First-principles data

Task: estimate the B2GP-PLYP-D3(BJ)//ωB97X-D3(BJ) result for the gas-phase ion-pair formation e⁻ + CoCp(C2Me2)(CO) → CoCp(C2Me2)⁻ + CO⁺ + e⁻ (C2Me2: 2-butyne) (remark: not checked against measurements; the double hybrid and the other functionals disagree; spin-contaminated).
Answer: thermochemical threshold energy at 0 K 15.08 eV

Q: What does rev-vdW-DF2 give for the transition state for diffusion of N into the ferromagnetic Ni(111) surface (2.1 N atoms/nm², between its most stable site up to 2.15 Å deep and that 2.15 to 4.3 Å deep)?
A: The vibrational frequency of N in the fixed host (lower of two modes across the path) is 778 cm⁻¹ and the vibrational frequency of N in the fixed host (higher of two modes across the path) is 785 cm⁻¹.

Task: estimate the DFT (r2SCAN) result for an In atom (bonded to 5 O; to 6 O without the defect; 3.33 Å from the defect) at interstitial H (charge +1; as a hydroxyl; nearest metals In at 2.6 Å, Ga at 2.6 Å, In at 2.7 Å, In at 3.1 Å and In at 3.2 Å) in amorphous indium gallium zinc oxide with an atomic ratio of In:Ga:Zn = 2:1:3 (remark: such values missed their lab check, which had only other elements; a learned potential made the glass; includes a lasting rearrangement of the glass).
Answer: quadrupole coupling C_Q of ¹¹⁵In -362 MHz and field-gradient asymmetry η 0.16

Q: What does r2SCAN+rVV10 give for the reaction Al(CH3)3(g) → Al(CH3)2* + CH3* (dissociative adsorption) at two atoms of one trimer (bare As and bare As) on clean InAs(111)B-2×2 (1.92 nm² cell)?
A: The zero-point correction to the activation barrier (from the adsorbed state) is 0.01 eV, the zero-point correction to the transition-state energy (relative to the separated reactants) is 0.05 eV and the zero-point correction to the adsorption energy before reaction is 0.04 eV.

Q: What does HSE06 + transition-state theory with r2SCAN prefactors give for amorphous indium gallium tin oxide (In:Ga:Sn = 4:1:1 in atomic ratio) with interstitial hydrogen (155-atom sample no. 1) (remark: a learned potential made the glass; the activation energy is too high, to judge by measurements on In-Ga-Zn oxides)?
A: The log10 of the diffusivity's Arrhenius prefactor in cm²/s (charge +1, 100 to 400 °C) is -1.7.

Task: estimate the r2SCAN with semicore states result for a Ga atom (bonded to 4 O at 1.84 to 1.88 Å) (the lower in coupling of 2 such) in amorphous indium gallium zinc oxide with an atomic ratio of In:Ga:Zn = 2:3:1 (defect-free, quenched sample 7) (remark: such values missed their lab check; a learned potential made the glass).
Answer: quadrupole coupling C_Q of ⁷¹Ga -17.5 MHz

Q: What does ωB97M-V/SMD//B3LYP-D4 give for the second transition state in the aqueous cleavage of the Si-O bond of Si(OH)3-OPO(OH)2 (a cluster model of phosphosilicate glass) by water (helped by NH3) (3 further explicit waters, etchant at 1 mol/L, associative path; at this point: Si-O breaks)?
A: The Si-O Wiberg bond order (bond to the leaving group) is 0.20, the intrinsic atomic orbital charge on the central Si is 1.91 e and the intrinsic atomic orbital charge on the leaving O is -1.01 e.

Q: What does HSEsol give for the phosphorus-aluminum pair (P_Si–Al_Si) in zircon-type O4SiZr (in its lowest form at each charge) (remark: the pair may not be bound; not checked against measurements)?
A: The lowest principal value of the elastic dipole (positive if it expands the crystal) (charge -2, Fermi level at the valence band top) is 11.1 eV, the middle principal value of the elastic dipole (positive if it expands the crystal) (charge -2, Fermi level at the valence band top) is 12.9 eV and the highest principal value of the elastic dipole (positive if it expands the crystal) (charge -2, Fermi level at the valence band top) is 27.4 eV.